Simulation summary

formula & space group & system & theory & remark & result \\
\hline
hexagonal SrPd$_2$In & P6$_3$/mmc & under uniaxial strain of +1% in the [11-20] direction, other dimensions fixed & PET-OMat-S (machine-learned potential) & without LO-TO splitting & highest zone-center phonon frequency 169 cm-1 \\
tetragonal MgZnSSe & P-4m2 & +2% equibiaxial strain in (001) & PBEsol & - & static dielectric constant 8.5 \\
orthorhombic Zn$_3$Cd$_2$In$_2$S$_8$ & F222 & - & r2SCAN & - & formation energy -0.85 eV/atom \\
tetragonal Hf$_2$NbBi & P4/mmm & - & r2SCAN & - & lowest optical phonon at the zone centre (negative if imaginary) 95.89 cm⁻¹ \\
Ni2PdSi2 & P4/mbm & - & HSE06 & - & density of states within about 0.2 eV of the Fermi level 0.106 states/eV per atom \\
Au2Sn & I4/mmm & - & LDA (VWN)+SOC & - & density of states within about 0.2 eV of the Fermi level 0.284 states/eV per atom \\
orthorhombic ordered Mg$_{0.6}$Zn$_{0.2}$Cd$_{0.2}$ & Imm2 & 1 GPa & r2SCAN & without LO-TO splitting & highest zone-center phonon frequency 288 cm-1 \\
orthorhombic BaSr$_2$O$_3$ & Cmcm & - & LDA & doubtful & hole mass (harmonic mean over directions) 0.770 m_e \\
tetragonal Ta$_2$AuSi & P4/mmm & - & PET-OMat-S (machine-learned potential) & - & formation energy -0.17 eV/atom \\
monoclinic MnNb$_2$O$_6$ & C2/m & - & CHGNet 0.3.0 (machine-learned potential) & without LO-TO splitting & highest zone-center phonon frequency 807 cm-1 \\
scheelite SrWO4 & I41/a & - & HSE06 & - & calculated band gap 6.18 eV \\
tetragonal AgCuCdSiSe$_4$ & I-4 & in the unit cell of AgCuZnSiSe$_4$ & HSE06 & - & calculated band gap 1.67 eV \\
rhombohedral RbScSe$_2$ & R-3m & - & r2SCAN & - & calculated smallest direct gap 2.391 eV \\
tetragonal YAu$_4$Ag$_2$ & I4/mmm & - & LDA & - & density of states within about 0.2 eV of the Fermi level 0.560 states/eV per atom \\
Ba2AlNbO6 & Fm-3m & - & MVS & doubtful & mean electron effective mass 1.07 m_e \\
orthorhombic K$_2$SnBrI$_3$ & Immm & - & LDA & - & lowest optical phonon at the zone centre (negative if imaginary) -52.12 cm⁻¹ \\
Rb4Na2AsP & P-6m2 & - & PBEsol & doubtful: the gap is so narrow that the bands may be inverted & mean electron effective mass 0.10 m_e \\
Al2NP & R3m & at 5 GPa & SevenNet-l3i5 (machine-learned potential) & - & volume 14.1 Å³/atom \\
SrNi2As2 & I4/mmm & +1.5% biaxial strain in the (100) plane & optB88-vdW & without LO-TO splitting & highest zone-center phonon frequency 234 cm-1 \\
monoclinic PbGe$_2$Te$_3$ & Cm & - & r2SCAN & without LO-TO splitting & highest zone-center phonon frequency 156 cm-1 \\
rhombohedral KBiSe$_2$ & R3m & 3 GPa & r2SCAN & - & lowest optical phonon at the zone centre (negative if imaginary) 70.24 cm⁻¹; mean electronic relative permittivity 8.205; long-wavelength refractive index (mean over directions) 2.864 \\
orthorhombic TaZr$_2$CN$_2$ & Imm2 & - & HSE06 & - & formation energy -1.39 eV/atom \\
Ti6GaO & R-3 & - & vdW-DF3-opt1 & - & density of states within about 0.2 eV of the Fermi level 0.926 states/eV per atom \\
cubic HfMnRuRh & F-43m & - & HSE06 & - & elastic constant C44 101.4 GPa; largest spin moment on one atom 4.274 μB; Poisson's ratio (Hill average) 0.285; longitudinal speed of sound in a polycrystal 5.194 km/s; transverse speed of sound in a polycrystal 2.847 km/s; elastic Debye temperature 378.1 K \\